Computed values

HSE gives gold silver chloride (AuAgCl₆) [P312, No. 149] (0.5 GPa) a calculated bandgap energy of 1.17 eV.
r2SCAN+D3(BJ) gives hafnium platinum sulfide (HfPtS₄) [P3̄m1, No. 164] an E_f of -1.20 eV per atom.
r2SCAN+rVV10 gives intermetallic Co₆In₅Al [Cmmm, No. 65] a density of states within about 0.4 eV of the Fermi energy of 0.800 states/eV per atom, a spin polarization near E_F of -42.40 % and a highest spin magnetic moment among all atomic sites of 0.909 μ_B.
PET-OMat-S (machine-learned potential) gives intermetallic La₃Pt₇Pd₂ [R3̄m, No. 166] a polycrystalline shear modulus in the Voigt-Reuss-Hill approximation of 53.20 GPa, a Young's modulus E in the Hill approximation of 141.7 GPa, an elastic stiffness c11 of 231.3 GPa, an elastic stiffness c12 of 110.9 GPa, an elastic stiffness c13 of 91.49 GPa and an elastic stiffness c33 of 219.0 GPa.
LDA gives intermetallic BaCoGa₆ [P4/mmm, No. 123] a density of states within about 0.2 eV of the Fermi energy of 0.451 states/eV per atom.
SCAN+rVV10 predicts that CrSeS [P3m1, No. 156] (constrained to the VSeS lattice) has a density of states within about 0.2 eV of the Fermi energy of 0.452 states/eV per atom, a mean Fermi velocity ⟨v_F⟩ of 3.990 10⁵ m/s, a spin polarization near E_F of 65.59 % and a highest spin magnetic moment among all atomic sites of 2.705 μ_B.
MACE-MPA-0 (machine-learned potential) predicts that cesium potassium osmium oxide (CsKOsO₄) [I4̄, No. 82] has a volume of 26.8 Å3/atom.
WC gives intermetallic TiCoPtAl [F4̄3m, No. 216] a volume of 13.7 Å3/atom.
r2SCAN-L gives ScNiNS [P4/mmm, No. 123] (remark: doubtful: a missing or small moment may come from starting with too little spin, or none) a density of states within about 0.4 eV of the Fermi energy of 0.433 states/eV per atom.
r2SCAN+rVV10 predicts that ordered Ta₀.₅Nb₀.₅SnSe₃Te [P3m1, No. 156] has a volume of 25.4 Å3/atom.
r2SCAN+D3(BJ) predicts that C₃H₅NS₂ [P1̄, No. 2] has a hole effective mass (harmonic mean over directions) of 1.270 m_0.
GGA-PBEsol predicts that rhodium zinc antimonide (Rh₄Zn₃Sb) [I4/mmm, No. 139] has an elastic stiffness c33 of 292.1 GPa, an elastic stiffness c44 of 99.02 GPa, a Poisson's ratio from the Hill-averaged bulk and shear moduli of 0.313, a polycrystalline longitudinal sound velocity of 5.365 km/s, a v_t (polycrystal) of 2.799 km/s and an elastic Debye temperature θ_D of 387.4 K.